Computed values

ordered GeSb0.5P1.5 [Pnma, no. 62], temperature: 300, bands: hse06, carriers: holes, doping: 19 | AMSET without the carriers' screening of phonons (r2SCAN's bands fitted to HSE06's, with spin-orbit coupling) | polar optical phonon scattering rate of holes in the pure crystal at room temperature 7.4 per ps | AMSET-predicted Seebeck coefficient α at nh = 10¹⁹ cm⁻³ and T = 300 K 303 μV K⁻¹
HS2Ta [P63/mmc, no. 194], temperature: 300, bands: hse06, carriers: holes, doping: 19 | AMSET (r2SCAN's bands fitted to HSE06's, with spin-orbit coupling) | polar optical phonon scattering rate of holes in the pure crystal at room temperature 8.4 per ps | AMSET-predicted Seebeck coefficient α at nh = 10¹⁹ cm⁻³ and T = 300 K 411 μV K⁻¹
BBe2CuS4 [Pmn21, no. 31], temperature: 300, bands: hse06, carriers: holes, doping: 19 | AMSET (r2SCAN's bands fitted to HSE06's, with spin-orbit coupling) | polar optical phonon scattering rate of holes in the pure crystal at room temperature 10.3 per ps | AMSET-predicted Seebeck coefficient α at nh = 10¹⁹ cm⁻³ and T = 300 K 358 μV K⁻¹